formula & symmetry & case & theory & remark & result \\
\hline
SiH2SiH2* → 2 SiH2* on O-precovered, Si-terminated Mo3Si(110) (5.9 O nm⁻²) & - & surface cell area 1.35 nm² & r2SCAN+rVV10//rev-vdW-DF2 & the same calculation in rev-vdW-DF2 missed its lab check on clean surfaces' barriers; an adsorbate has partly split; the saddle has no imaginary mode on a rigid slab; the layer rearranges into a higher form than its reference, and a lower one may exist & activation energy (E_a) relative to the adsorbed reactant state 0.40 eV \\
Si at the Ir(111)/TiN(001) coincidence interface & - & 1 solute per 1.02 nm², 16:11 surface unit cell match, twist angle 4.3°, TiN strain 3.6% and 0.3% & r²SCAN & not checked against measurements; an idealized interface, with no sites tried inside the TiN & energy change on moving the solute from a substitutional site in bulk Ir to the most stable segregation site -0.53 eV \\
surface step AlCl* + H* → Al* + HCl* on the Al/Ru-terminated RuAl(110) surface & - & - & RPBE//rev-vdW-DF2 & this method puts whole depositions too far uphill & reaction energy with each species adsorbed separately 2.20 eV \\
reaction Ru(CH2CHCH2)2(cod)* → Ru(cyclo[CCH2CH2CHCHCH2CH2CH])(CH2CHCH2)2* + H* on Ru(0001) precovered with 10.1 H per nm² & - & 1.59 nm² cell, cod: 1,5-cyclooctadiene & harmonic transition-state theory on rev-vdW-DF2 & this method missed its lab check on clean surfaces' barriers; the search may have missed a lower arrangement of the layer; any barrier to entering the layer is left out; may be too fast, as any rise to the separated fragments isn't counted & log10 of the reactive uptake coefficient at 300 °C, excluding site blocking by the layer -2.3 \\
Ge(110) with H termination away from the reaction site & - & reaction Ga(CH3)2* + H* → GaCH3* + CH4(g) (elimination from an adsorbed fragment; the group's CH3 leaves with the other site's H) at two bonded surface atoms (Ge-Ga(CH3)2 and Ge-H), 1.36 nm² surface cell & ωB97M-V//r2SCAN+rVV10 with a CCSD(T) cluster correction & not checked against measurements & overall reaction energy, products separated 0.94 eV; ΔE(ads. products), pre-desorption reaction energy 0.73 eV; energy cost of desorbing the gaseous product from the surface 0.20 eV \\
wurtzite GaN & P63mc & interstitial Ta, net spin 1 μB at charge +4 and 0 μB at charge +3, in a metastable form at charge +4 & DD-r2SCAN & the same atoms are lower as another defect; an unsure charge correction; from an extrapolated curve; such barriers missed their lab check, and real ones can be far lower & electron capture barrier E_b (classical, CCD, initial charge state q = +4) 1.27 eV \\
dissociation of adsorbed Al(CH3)Cl into adsorbed AlCl and CH3 on the Al-terminated (110) surface of D0₂₃ ZrAl3 & - & - & RPBE//rev-vdW-DF2 & - & activation energy (E_a) relative to the adsorbed reactant state 0.41 eV \\
non-crystalline In–Ga–Zn oxide with [In]:[Ga]:[Zn] = 2:1:3 & - & O atom (neighbours Zn at 1.90 Å (which has 4 O), Zn at 1.92 Å (4 O), Zn at 1.99 Å (4 O), In at 2.19 Å (5 O)), defect-free, melt-quenched sample 7, broadened by 1 eV, energy scale aligned to the experimental peak of ZnO & r2SCAN with a full core hole & not checked against measurements; a learned potential made the glass & maximum cross section σ_max of the sole O K-edge absorption peak 1.20 Mb \\